First-principles data

formula	theory	remark	log10 of the reaction frequency per molecule (s⁻¹) in 100 Pa of co-reactant at 200 °C	log10 of the reaction frequency per molecule (s⁻¹) in 100 Pa of co-reactant at 300 °C	log10 of the reaction frequency per molecule (s⁻¹) in 100 Pa of co-reactant at 400 °C
gas-phase reaction GaF3 + H2O → GaF2(OH) + HF	transition-state theory on ωB97M(2)//PBE0-D3(BJ)	not checked against measurements; the saddle lies below the separated products; the reactants first form a complex; the barrier from the reactants' complex may be much higher	5.8	5.7	5.3
gas-phase reaction ZrCp2Cl2 + HF → ZrCp2FCl + HCl	transition-state theory on r2SCAN-D4//PBE0-D3(BJ)	not checked against measurements; the barrier from the reactants' complex may be much higher	2.0	2.0	2.0